Calculated properties

compound, space group, system, method, remark, result
excess Ru atom in non-crystalline As₂Se₃, -, "charge +4, Fermi level at mid-gap, mean over cells' lowest sites", r2SCAN meta-GGA, not checked against measurements; a learned potential made the glass; the guest binds to a flaw of the glass in some cells, incorporation energy with respect to bulk Ru 2.72 eV; E_sol (ref. free Ru atom) -3.55 eV
polar o-phase (Pca21) ZrO₂ containing uncompensated O vacancies at a site concentration of 3.12%, -, "(001) film at -2% biaxial strain, Zr32O62 cell, uniform polarization reversal through the tetragonal structure", DFT-LDA, the same calculation in r2SCAN+rVV10 missed its lab check; real films switch at far lower fields, "intrinsic Ec from the steepest slope of the path (forward) 11.0 MV/cm; backward-switching intrinsic Ec, from the steepest gradient of the energy–polarization path 11.6 MV/cm"
amorphous indium gallium oxide with an atomic In:Ga ratio of 3:1, -, "O atom (bonded to 3 In; 3.55 Å from the defect) at an O vacancy (charge 0; the missing O was bonded to 4 In; nearest metals In at 1.7 Å, In at 2.2 Å, In at 2.4 Å, In at 2.8 Å and In at 3.3 Å)", LAK on r²SCAN geometries, such values missed their lab check; a learned potential made the glass; it may ionize in a larger cell, ¹⁷O QCC (C_Q) 6.15 MHz
Si-O bond breaking by HF₂⁻(aq) in SiO₂ modeled as a Si(OSiH₃)(OH)₂-OSiH₃ cluster, -, "no further explicit waters, etchant at 1 mol/L, associative path", ωB97M-V/SMD//B3LYP-D4, "this method missed its lab check; with so few waters the separated reactants lie too high, so the etchant seems too reactive", "G(reactant complex) − G(separated reactants) at 25 °C -5.1 kJ/mol; Gibbs free energy change at 25 °C from the separated reactants to transition state 1 (Si-F bond-forming step) 26.1 kJ/mol; relative Gibbs energy of the intermediate adduct (25 °C, separated reactants taken as zero) 13.4 kJ/mol; Gibbs free energy of TS2 (Si–O bond cleavage with H transfer) relative to the separated reactants at 25 °C 31.5 kJ/mol; G(product complex) − G(separated reactants) at 25 °C 3.1 kJ/mol"
amorphous HfO₂ with 6.7 OH groups/nm², -, "Ta atom (in C12H29N3Ta; bonded to 3 N, and to 2 O of the surface) of the adsorbed product of the step O-H* + Ta(NtBu)(NEt2)3 → O-Ta(NtBu)(NEt2)2* + HNEt2, coverage 0.84 per nm²", PBEsol ΔSCF on r²SCAN+rVV10 geometries, "its lab check passed, but had no case like this; one small patch, and a learned potential made the glass; its calibration, in a metal, may not carry over; the product may have lower forms; less sure for a transition metal in a compound", "Ta 4f7/2 BE (vs. E_vac of the adsorbate-free surface, one-point calibration to experiment) 28.11 eV"
amorphous InGaZnO_x (In/Ga/Zn molar ratio 2/1/2), -, "In atom (bonded to 6 O at 2.10 to 2.56 Å), defect-free, quenched sample 6", LAK on r²SCAN geometries, "such values missed their lab check, which had only other elements; a learned potential made the glass", indium-115 quadrupolar coupling C_Q 223 MHz
amorphous In-Ga oxide (In:Ga = 1:2), -, "In atom (bonded to 6 O; 3.02 Å from the defect) at interstitial H (charge +1; as a hydroxyl; nearest metals Ga at 2.4 Å, In at 2.6 Å, In at 2.7 Å, In at 3.0 Å and Ga at 3.1 Å)", HSE06 on r²SCAN geometries, "such values missed their lab check, which had only other elements; a learned potential made the glass", indium-115 quadrupolar coupling C_Q 296 MHz
HfO2 on Si(001), -, O atom (bonded to 1 Si at 1.63 Å and 1 Hf at 2.08 Å with an angle of 131°; 2.0 Å from the defect's centre; 0.9 Å into the amorphous HfO2 from the interface) at a Si vacancy (charge 0; 0.4 Å into the Si from the interface) in a stack, PBEsol ΔSCF on HSE06 geometries, atoms' shifts narrowly missed their lab check; one small model of the interface, "ΔBE(O 1s) vs. the interior mean of defect-free amorphous HfO₂ -0.30 eV; O 1s ΔBE (initial-state part, ref. mean BE inside a-HfO₂ without the defect) -0.23 eV; O 1s binding energy shift arising from final-state effects, relative to the average line inside the amorphous HfO₂ in the absence of the defect -0.07 eV"
N₂H₄(ads) → NH₂NH(ads) + H(ads) on Ru(101̄5) at a C₂H₅ precoverage of 5.9 nm⁻², -, 1.35 nm² cell, harmonic transition-state theory on rev-vdW-DF2, "this method missed its lab check on clean surfaces' barriers; the layer has a lower arrangement that the search missed; the barrier may be too high, as the path starts above the reactants' lowest state; the search may have missed a lower arrangement of the layer; any barrier to entering the layer is left out", decadic logarithm of the reactive sticking coefficient at 300 °C in the absence of blocking by the layer -1.5
third intermediate in the aqueous cleavage of the Si-N bond of Si(NH2)2(OH)-NH2 (a cluster model of silicon nitride) by H3PO4 with H3O⁺, -, "3 further explicit waters, etchant at 1 mol/L, its parts already together, associative path; at this point: adduct", B3LYP-D4/C-PCM, -, Si–N distance to the leaving group 1.948 Å
reaction Sc(Me-amd)3(g) + 13/2 SiCl4(g) → ScSi(s) + 11/2 SiCl2(g) + 3 C2H2(g) + 6 HCN(g) + 15 HCl(g), -, "Me-amd: N,N'-dimethylacetamidinate", ωB97M(2) with measured sublimation enthalpies and rev-vdW-DF2's formation energy of the solid, the same calculation in ωB97M-V missed its lab check, reaction enthalpy at 298 K 37.72 eV
a-As₂Se₃, -, "one CH4 molecule, at one cell's lowest site, centred 2.63 Å from the nearest atom of the undisturbed glass, closest contact H to Se 2.70 Å, at rest", r²SCAN+rVV10, a learned potential made the glass, 13th highest harmonic eigenfrequency of the guest with the glass immobilised 160 cm-1; 14th highest harmonic eigenfrequency of the guest with the glass immobilised 140 cm-1; 15th highest harmonic eigenfrequency of the guest with the glass immobilised 120 cm-1
"bare WC(0001), ending in W", -, "ordered monolayer of the carboxylic acid C11H5F17O2 (R-COOH → RCOO* + ½ H2, R = 1H,1H,2H,2H-perfluorodecyl)", r²SCAN+rVV10 on rev-vdW-DF2 geometries, "not checked against measurements; a small difference, which magnifies errors; at one density or more, a carboxylate has bent over, and binds through its carbon too", "incremental reaction energy per added molecule (2.28 → 2.73 nm⁻², negative if exothermic) -3.3 eV; incremental reaction energy per added molecule (2.73 → 3.42 nm⁻², negative if exothermic) -2.5 eV"
amorphous gallium zinc oxide with an atomic Ga:Zn ratio of 1:2, -, "Zn atom (bonded to 4 O; 2.54 Å from the defect) at interstitial H (charge +1; as a hydroxyl; nearest metals Ga at 2.5 Å, Zn at 2.5 Å, Zn at 2.8 Å, Ga at 3.0 Å and Zn at 3.3 Å)", r2SCAN meta-GGA, such values missed their lab check; a learned potential made the glass; includes a lasting rearrangement of the glass, ⁶⁷Zn NMR quadrupolar coupling parameter C_Q -16.3 MHz; ηQ 0.89
Mo vacancy at the Si-terminated MoSi₂(112) surface (C11b structure), -, top atoms shifted to the lowest form found in the cut's own cell, r2SCAN meta-GGA, this method missed its lab check on pure metals' adatoms; its lowest form is Si vacancy plus Mo vacancy plus Si adatom; a lower path may exist; a lower form of the defect may exist; may depend on the cell's size; uses lower magnetic states in which it wasn't relaxed; this form of the face wouldn't be stable in equilibrium, hopping barrier across [111̄] 4.22 eV; energy of the saddle point for diffusion perpendicular to [111̄] with respect to the unreconstructed defect 3.77 eV
"freestanding (010)-oriented Hf₀.₅Zr₀.₅O₂ thin film 6 cation layers thick, cut from the ferroelectric orthorhombic Pca2_1 phase", -, "polar axis c, Hf and Zr in alternate planes, 2×1 cell, bare, doped with 1 Sr for Hf and 1 O vacancy per 53 Å² cell, dopants in the second cation layer", r²SCAN+rVV10, not checked against measurements; the k-mesh can miss a band edge, dopant-side surface ionization potential 7.35 eV; ionization energy at the surface far from the dopants 8.11 eV; dopant-side electron affinity 3.16 eV; EEA at the face opposite the dopant side 3.92 eV; theoretical bandgap energy (counting any surface states) 4.2 eV
GaN(0001):F (3 F per 4 top Ga), -, "ligand transfer F* + TiCl4 → Cl* + TiFCl3, which hands Cl to a top Ga atom (originally bonded to 3 N and 3 F), 1.40 nm² cell", rev-vdW-DF2//r²SCAN+rVV10, r2SCAN+rVV10 missed its lab check on barriers; a higher saddle may lie on the way; a lower path may exist; other bonds change too; the polar slab has an unscreened field; the saddle may be that of another motion, intrinsic activation energy (relative to the adsorbed reactant) 0.41 eV; TS energy relative to separated reactants -1.61 eV; energy barrier of the back reaction from the adsorbed products 0.08 eV
the gas-phase ligand exchange Ir(acac)(CO)2 + AlH(CH3)2 → IrH(CO)2 + Al(acac)(CH3)2, -, acac: acetylacetonate, PBE0-D3(BJ)//ωB97X-D3(BJ), not checked against measurements; a lower saddle may exist, enthalpy of the singlet transition state for step 1 of 2 relative to the separated reactants at 298 K -58.2 kJ/mol
MgAl2O4 spinel, Fd-3m, "Ru on Mg's site, with the pure elements as reservoirs", HSE06 hybrid DFT, a hybrid suits this metal reservoir poorly; not checked against measurements, "defect formation energy at mid-gap 6.84 eV; ground-state defect charge for EF − EV = Eg/2 0.00 e; formation energy (charge +3, Fermi level at VBM) 0.66 eV; formation energy (charge +2, Fermi level at VBM) 1.16 eV; formation energy (charge +1, Fermi level at VBM) 3.56 eV; formation energy (charge 0, Fermi level at VBM) 6.84 eV"
2H-aluminum nitride, -, "sulfur on the nitrogen site, charge 0, spin 1/2, about Cs symmetry, nucleus: N with 4 Al at 1.85 to 1.90 Å, 3.29 Å from the atom with the most spin", HSE06 hybrid DFT, -, ¹⁴N principal hyperfine coupling constant (smallest in magnitude) 29.5 MHz; ¹⁴N HFC principal value Aii (second largest in magnitude) 29.7 MHz; ¹⁴N HFC tensor principal value of greatest magnitude 35.7 MHz; core spin-polarisation contribution to the ¹⁴N Fermi contact term -1.34 MHz
α-Al₂O₃(0001) hydroxylated to 15.3 bridging OH/nm², -, "reaction O-H* + O-Zr(OH)3* → (O)2Zr(OH)2* + H2O (condensation; following O-H* + ZrCl4 → O-ZrCl3* + HCl and then O-ZrCl3* + H2O → O-ZrCl2(OH)* + HCl and then O-ZrCl2(OH)* + H2O → O-ZrCl(OH)2* + HCl and then O-ZrCl(OH)2* + H2O → O-Zr(OH)3* + HCl; the grafted Zr is bonded to one O and two OH of the surface), 1.37 nm² cell", r²SCAN+rVV10, -, saddle-point distance R(H···O) of the bond formed in the reaction 1.21 Å; saddle-point distance R(O···H) of the bond broken in the reaction 1.22 Å; saddle-point distance R(Zr···O) of the bond broken in the reaction 2.19 Å; lower bound on the magnitude of the unstable-mode frequency at the transition state 723 cm-1
cubic BN (F-43m) with Ge on 6.25% of the N sites (5.3×10²¹ cm⁻³), -, "periodic array of neutral dopants, at the undoped r2SCAN lattice, site symmetry -43m, no spin-orbit coupling", HSE06 on r²SCAN geometries, "not checked against measurements; another form is close in energy, and other methods may prefer it; unreliable, as the coarse k-mesh may polarize the carriers falsely; its carriers are neither clearly free nor bound", mag. moment/dopant 1 μB; local spin moment m_Ge 0.30 μB; magnetic moment on the atoms neighboring Ge 0.26 μB
gaseous SnEt2Cl, -, name: chlorodiethyltin, binary-encounter-Bethe (BEB) theory on G0W0 levels//ωB97X-D3(BJ), not checked against measurements, Maxwell-averaged electron ionisation rate coefficient ⟨σv⟩ at Te = 2 eV 7.2e-16 m³/s; Maxwell-averaged electron ionisation rate coefficient ⟨σv⟩ at Te = 3 eV 5.2e-15 m³/s; Maxwell-averaged electron ionisation rate coefficient ⟨σv⟩ at Te = 5 eV 3.2e-14 m³/s; Maxwell-averaged electron ionisation rate coefficient ⟨σv⟩ at Te = 10 eV 1.5e-13 m³/s
HCOOH* dissociation into COOH* + H* on the Ir(111) surface at an acac coverage of 1.9 nm⁻², -, "1.61 nm² cell, acac: acetylacetonate", r²SCAN+rVV10//rev-vdW-DF2, the same calculation in rev-vdW-DF2 missed its lab check on clean surfaces' barriers; the clean surface's cell may differ in width, "transition-state destabilisation relative to the clean surface, both energies referenced to the gas (positive = less stable) -0.22 eV"